Q: What does r2SCAN meta-GGA give for GdCoSi3 (I4mm)?
A: The volumetric mass density is 6.39 g/cc, the decomposition energy ΔE_d (compound minus competing phases) is -15 meV atom⁻¹, the energy of cohesion is 5.16 eV/atom and the DOS(E_F) is 0.30 per eV per atom.

Q: What does r2SCAN meta-GGA give for cubic rubidium tantalate?
A: The volumetric mass density is 7.96 g/cc and the energy of cohesion is 6.28 eV/atom.

Task: estimate the r2SCAN+rVV10 result for CsInSn2Br6 (Pmn21).
Answer: volumetric mass density 4.48 g/cc, decomposition energy ΔE_d (compound minus competing phases) 41 meV atom⁻¹ and energy of cohesion 2.98 eV/atom

Q: What does r2SCAN+U give for Ba5Mo2Tc2O15 (P63mc)?
A: The volumetric mass density is 6.54 g/cc and the decomposition energy ΔE_d (compound minus competing phases) is 24 meV atom⁻¹.

Task: estimate the r2SCAN meta-GGA result for VNi4Si (Pmn21).
Answer: volumetric mass density 7.98 g/cc, energy of cohesion 4.99 eV/atom and DOS(E_F) 0.728 per eV per atom

Task: estimate the r2SCAN meta-GGA result for Er3Re2Si3 (P63/mcm).
Answer: volumetric mass density 11.16 g/cc and DOS(E_F) 0.468 per eV per atom

Q: What does GGA-PBE give for MgZnBe4N4 (R-3m)?
A: The volumetric mass density is 3.61 g/cc, the decomposition energy ΔE_d (compound minus competing phases) is 69 meV atom⁻¹ and the energy of cohesion is 4.66 eV/atom.

Task: estimate the r2SCAN meta-GGA result for Na4Fe2ZnP4 (I-42m).
Answer: volumetric mass density 3.13 g/cc, decomposition energy ΔE_d (compound minus competing phases) 100 meV atom⁻¹ and energy of cohesion 3.01 eV/atom

Q: What does r2SCAN meta-GGA give for Pt5Cu4Sb (P4/m)?
A: The volumetric mass density is 15.66 g/cc, the decomposition energy ΔE_d (compound minus competing phases) is 11 meV atom⁻¹, the energy of cohesion is 4.86 eV/atom and the DOS(E_F) is 0.37 per eV per atom.

Q: What does GGA-PBE give for La2NiZn5 (Amm2)?
A: The volumetric mass density is 7.03 g/cc, the energy of cohesion is 2.69 eV/atom and the DOS(E_F) is 0.56 per eV per atom.

Q: What does r2SCAN meta-GGA give for Sr2NiOsO6 (P21/c)?
A: The volumetric mass density is 7.16 g/cc, the decomposition energy ΔE_d (compound minus competing phases) is -34 meV atom⁻¹, the energy of cohesion is 5.42 eV/atom and the DOS(E_F) is 0.47 per eV per atom.

Q: What does r2SCAN meta-GGA give for Fe4Co5Ga (C2/m)?
A: The volumetric mass density is 8.50 g/cc, the decomposition energy ΔE_d (compound minus competing phases) is 6 meV atom⁻¹, the energy of cohesion is 4.75 eV/atom and the DOS(E_F) is 0.16 per eV per atom.

Q: What does r2SCAN+rVV10 give for Na2CrTe2 (C2/m)?
A: The volumetric mass density is 4.12 g/cc, the decomposition energy ΔE_d (compound minus competing phases) is 112 meV atom⁻¹ and the energy of cohesion is 2.94 eV/atom.

Task: estimate the r2SCAN meta-GGA result for UNi2 (Fd-3m).
Answer: volumetric mass density 13.67 g/cc, decomposition energy ΔE_d (compound minus competing phases) 55 meV atom⁻¹, energy of cohesion 5.13 eV/atom and DOS(E_F) 0.74 per eV per atom
As measured, UNi2 (C14, P63/mmc) has a density of 13.46 g/cm³.

Q: What does r2SCAN+U give for AcCoO3 (Pm-3m)?
A: The volumetric mass density is 9.19 g/cc and the decomposition energy ΔE_d (compound minus competing phases) is -63 meV atom⁻¹.

Task: estimate the r2SCAN meta-GGA result for Ta3Cr3SiP2 (P-62m).
Answer: volumetric mass density 10.91 g/cc, decomposition energy ΔE_d (compound minus competing phases) 21 meV atom⁻¹, energy of cohesion 5.67 eV/atom and DOS(E_F) 0.21 per eV per atom